Simulation summary

According to PET-MAD, Zn5InTe6 in R3m (temperature: 640) has a spread in axial thermal expansivity (largest minus smallest) from 300 to 640 K, by molecular dynamics with a foundation-model potential of 4.5 10⁻⁶/K.